crystal, system, method, remark, switching barrier [meV per formula unit]
"Al,Ti-codoped polar orthorhombic (Pca2_1) HfO2 with Al on 6.25% and Ti on 3.12% of the cation sites and compensating vacancies on 1.56% of the O sites", "stress-free, one quasi-random Hf29Al2TiO63 cell, uniform polarization reversal with oxygen crossing the cation planes, through Pbcm", HSE06 on r2SCAN+rVV10 geometries, not checked against measurements, 180.1